Simulation summary

[r²SCAN] Ca1 N2 Ti1 in Pmmn: Ti–N nearest-neighbor distance = 1.83 Å, Ca–N nearest-neighbor distance = 2.37 Å
[r²SCAN] Zr6CN2 in P-31m: Zr–N nearest-neighbor distance = 2.28 Å, Zr–C nearest-neighbor distance = 2.30 Å
[r²SCAN] Cr1 N3 Sr3 in P6_3/m: Cr–N nearest-neighbor distance = 1.71 Å, Sr–N nearest-neighbor distance = 2.66 Å
[r2SCAN+rVV10] Ba1 Mg1 P1 Sb1 Sr1 in Cmc2_1: Mg–P nearest-neighbor distance = 2.63 Å, Mg–Sb nearest-neighbor distance = 2.99 Å, Sr–P nearest-neighbor distance = 2.99 Å, Ba–P nearest-neighbor distance = 3.17 Å
[r²SCAN] O1 Se2 V1 Y1 in C2/m: V–O nearest-neighbor distance = 2.00 Å, Y–O nearest-neighbor distance = 2.26 Å, V–Se nearest-neighbor distance = 2.53 Å
[r²SCAN] Cu4 La1 P3 in P4/nmm: P–P nearest-neighbor distance = 2.28 Å, Cu–P nearest-neighbor distance = 2.38 Å, La–P nearest-neighbor distance = 3.05 Å
[r²SCAN] Mg1 N2 Zr1 in Pnma: Zr–N nearest-neighbor distance = 2.09 Å, Mg–N nearest-neighbor distance = 2.12 Å
[r²SCAN] Al2 C2 Sr1 in P-3m1: Al–C nearest-neighbor distance = 2.09 Å, Sr–C nearest-neighbor distance = 2.84 Å